When monoclinic Ag2Au2Ga [C2/c] is calculated with SevenNet-l3i5 (machine-learned potential) (remark: without LO-TO splitting), the top zone-centre optical mode is 160 cm^-1.